{"formula": "Bi6Se2Te7", "sg": "C2/m", "xc": "r²SCAN+D3(BJ)", "mean atomic volume [Å³/atom]": 33.8}
{"formula": "B3 aluminium phosphide", "xc": "SevenNet-l3i5+D3(BJ) (machine-learned potential)", "mean atomic volume [Å³/atom]": 20.2}
{"formula": "AgAuAl", "sg": "R3m", "xc": "EAM (force field)", "remark": "doubtful: it relaxed to a cell whose proportions differ from the given one's by over 8%", "minimum optical phonon frequency ω_min at the Γ point (imaginary modes negative) [cm^-1]": 49.31}
{"formula": "ZnAl2O4 spinel", "sg": "Fd-3m", "case": "-3% biaxial strain in the (001) plane", "xc": "GLLB-SC", "theoretical energy band gap [eV]": 6.67}
{"formula": "indium(III) nitride", "sg": "P-6m2, #187", "case": "at 3 GPa", "xc": "PBE", "crystal density [g/cc]": 8.056, "mean nearest-neighbor separation [Å]": 2.374, "closest interatomic contact involving indium [Å]": 2.374, "observed": "InN (wurtzite, P63mc) at ambient pressure: density 6.78 g/cm³"}
{"formula": "calcite lutetium orthoborate", "case": "-1% biaxial strain in the (0001) plane", "xc": "HSE06@PBE", "theoretical energy band gap [eV]": 7.02}
{"formula": "TiPtSi", "sg": "Pnma, #62", "xc": "PBE", "remark": "without LO-TO splitting", "ω_max(Γ) [cm^-1]": 433}
{"formula": "HfVSiGe", "sg": "Pmm2, #25", "case": "at 10 GPa", "xc": "r2SCAN", "density of electronic states g(E) within roughly 0.2 eV on either side of the Fermi level [states/eV per atom]": 0.423}
{"formula": "TaW5Mo2", "sg": "Pm, #6", "xc": "EAM (force field)", "minimum optical phonon frequency ω_min at the Γ point (imaginary modes negative) [cm^-1]": 81.81}
{"formula": "In3GaTe2Se2", "sg": "F222, #22", "case": "+1.5% biaxial strain in the (010) plane, other dimensions held", "xc": "PBE", "mean nearest-neighbor separation [Å]": 2.926, "minimum distance from In to its nearest neighbors [Å]": 2.658, "longest In bond length in the first coordination shell [Å]": 3.602}
{"formula": "boron monophosphide", "case": "nanosheet", "xc": "PBE", "theoretical energy band gap [eV]": 0.91}
{"formula": "Ba4PbZr5O15", "sg": "Cmmm, #65", "xc": "MACE-MPA-0 (machine-learned potential)", "minimum optical phonon frequency ω_min at the Γ point (imaginary modes negative) [cm^-1]": -98.72}
{"formula": "Ti2Ag", "sg": "I4/mmm, #139", "case": "at 4.5 GPa", "xc": "LDA", "mean atomic volume [Å³/atom]": 15.5}
{"formula": "CaSrZr2O6", "sg": "Amm2", "xc": "PBE", "remark": "doubtful: it includes the strain energy of another functional's geometry", "E_f [eV/atom]": -3.20}
{"formula": "PbSi2N4", "sg": "Cc, #9", "xc": "HSE06", "theoretical lowest direct band-gap energy E_dir [eV]": 2.473}
{"formula": "chromium orthoniobate", "sg": "Cmcm, #63", "xc": "PET-OMat-S+D3(BJ) (machine-learned potential)", "remark": "not the ground state", "mean atomic volume [Å³/atom]": 12.9}
{"formula": "SnGe2N4", "sg": "Imma, #74", "case": "+2% biaxial strain in the (001) plane", "xc": "PET-OMAD-S (machine-learned potential)", "E_strain [meV atom⁻¹]": 9.109, "half-trace of the in-plane stress tensor (compression negative) [GPa]": 6.487}
{"formula": "SmNiSi3", "sg": "Cmmm, #65", "xc": "PBE", "E_f [eV/atom]": -0.68}
{"formula": "HfVO4", "case": "nanosheet", "xc": "PBEsol", "DOS spin polarization near E_F [%]": 100, "largest on-site spin moment [μB]": 1.011}
{"formula": "YSc2GaN4", "sg": "I-4m2, #119", "xc": "PBE", "effective mass of electrons [m_e]": 0.27}
{"formula": "AgGaSeS", "sg": "I2_12_12_1, #24", "xc": "PBEsol", "m_h* (harmonic average over directions) [m_e]": 0.245}
{"formula": "Ti6AlSiC4", "sg": "P-6m2", "case": "+3% biaxial strain in the (0001) plane", "xc": "PET-OMat-S (machine-learned potential)", "E_strain [meV atom⁻¹]": 24.46, "half-trace of the in-plane stress tensor (compression negative) [GPa]": 10.05}
{"formula": "Pb3HgMgTe5", "sg": "R3m, #160", "case": "+2.4% uniaxial strain along [0001], other dimensions held", "xc": "PET-OMat-S (machine-learned potential)", "E_strain [meV atom⁻¹]": 3.169, "uniaxial stress (tension positive) [GPa]": 1.328}
{"formula": "HfZrNbN3", "sg": "P3m1, #156", "case": "+0.8% biaxial strain in the (0001) plane", "xc": "PBEsol", "density of electronic states g(E) within roughly 0.2 eV on either side of the Fermi level [states/eV per atom]": 0.357, "E_strain [meV atom⁻¹]": 2.041, "half-trace of the in-plane stress tensor (compression negative) [GPa]": 3.701}